Calculated properties

Ba2ZrTiO6 (space group Fm-3m) by DFT (r2SCAN) -> average QTAIM charge of Ba 1.57 e, average QTAIM charge of Zr 2.61 e, average QTAIM charge of Ti 2.35 e, average QTAIM charge of O -1.35 e
CsFe2F6 (space group C2/m) by r²SCAN+U -> average QTAIM charge of Cs 0.95 e, average QTAIM charge of Fe 1.89 e, average QTAIM charge of F -0.79 e